Computed values

[ωB97X-D3(BJ)] gaseous NiOCl⁺, singlet, rearranged, cation of: chlorooxonickel (remark: lacks the spin-orbit correction): nickel–oxygen distance = 1.929 Å, nickel–chlorine distance = 3.110 Å, θ(Cl–Ni–O) = 24 deg
[ωB97X-D3(BJ)] gaseous Ni(acac)⁻, triplet, anion of: (acetylacetonato)nickel: central atom–ligand distance d(Ni–O) = 1.997 Å, bond angle ∠(O–Ni–O) = 94 deg
[ωB97X-D3(BJ)] gas-phase protolysis Ni(acac)2 + N2H4 → Ni(NH2NH)(acac) + Hacac, Hacac: acetylacetone (enol), acac: acetylacetonate (remark: a ground state's spin is unsure): Ni–O bond distance (reacting bond, first reactant) = 1.93 Å, Mayer bond order of the reacting Ni-O bond in the first reactant = 1.03, Hirshfeld atomic charge on nickel in reactant 1 = 0.42 e
[r²SCAN] Cu in Fm-3m, Ni_Cu-O_i pair, 108-site supercell: d(Ni–O) in the lowest-energy structure found = 1.87 Å
[ωB97X-D3(BJ)] gas-phase reaction NiCl2 + HCOOH → Ni(HCOO)Cl + HCl: length of the newly formed Ni–O bond in the first product = 1.99 Å, Mayer bond index for the Ni-O bond formed in the first product = 1.04, Hirshfeld atomic charge of nickel in product 1 = 0.48 e, length of the new hydrogen–chlorine bond in the second reaction product = 1.28 Å, Mayer bond index for the H-Cl bond formed in the second product = 0.99
[ωB97X-D3(BJ)] gaseous Ni(OMe)⁻, triplet, anion of: methoxonickel (remark: a ground state's spin is unsure): nickel–oxygen distance = 1.866 Å